First-principles data

Na3Ni2O5 (space group P21/m); r2SCAN+U (remark: the magnetic order is undecided); largest site-resolved magnetic moment 1.01 μ_B; μ_0M 0.11 T; abs((N_↑ − N_↓)/(N_↑ + N_↓)) at E_F 100 %; FM stabilisation energy against the most favourable competing order -4 meV per magnetic atom
CrB2O3F2 (space group C2/m); r2SCAN+rVV10; largest site-resolved magnetic moment 3.20 μ_B; μ_0M 0.00 T; FM stabilisation energy against the most favourable competing order -3 meV per magnetic atom
V2Rb2HCl5 (space group Amm2); r2SCAN+U+rVV10; largest site-resolved magnetic moment 2.48 μ_B; μ_0M 0.28 T
ZnNi2Ce2 (space group Immm); r²SCAN; largest site-resolved magnetic moment 0.63 μ_B; μ_0M 0.00 T; abs((N_↑ − N_↓)/(N_↑ + N_↓)) at E_F 0.0 %; FM stabilisation energy against the most favourable competing order -10 meV per magnetic atom